At the r2SCAN meta-GGA level, In2NbO5 in P6_3/mmc, #194 shows a total magnetic moment per atom of 0.00 μ_B/atom. At the r2SCAN meta-GGA level, Mo3Re2C in P4132 shows a total magnetic moment per atom of 0.00 μ_B/atom. At the r2SCAN meta-GGA level, La3Co2C3 in I4/mmm, #139 shows a total magnetic moment per atom of 0.00 μ_B/atom. According to r2SCAN meta-GGA, La2TiAu4O2 in I4/mmm, #139 (remark: the magnetic order is undecided) has a total magnetic moment per atom of 0.00 μ_B/atom. At the r²SCAN+rVV10 level, NiHfSe4 in P-1 shows a total magnetic moment per atom of 0.00 μ_B/atom. According to HSEsol, Rb2PaNbS6 in Fm-3m, #225 has a total magnetic moment per atom of 0.00 μ_B/atom. At the r²SCAN+U level, Co2FeOsO6 in R3, #146 shows a total magnetic moment per atom of 0.20 μ_B/atom. According to r²SCAN+rVV10, Pd2SeS in Ama2 has a total magnetic moment per atom of 0.00 μ_B/atom. At the r²SCAN+rVV10 level, Mg2Be(CN2)3 in Pc, #7 shows a total magnetic moment per atom of 0.00 μ_B/atom. According to r²SCAN+U, NaCoF3 in Cmcm, #63 has a total magnetic moment per atom of 0.00 μ_B/atom. According to r2SCAN meta-GGA, AgPt2S3 in R-3m, #166 has a total magnetic moment per atom of 0.00 μ_B/atom. According to r²SCAN+U, Mn2IrO6 in P321, #150 has a total magnetic moment per atom of 0.56 μ_B/atom.